the asymmetric Σ17 (1 -5 5)/(-7 -1 1) boundary between fluorite CoSi2 grains misoriented by 61.9° with oxygen in interstitial boundary sites (site 41 of 77, sorted from most to least stable with an ML potential, 0.99 solute atoms nm⁻²) was studied in PBEsol (remark: not checked against measurements; may depend on the cell's size), where its segregation energy from its most stable site in bulk CoSi2 (negative if bound) equals 0.12 eV.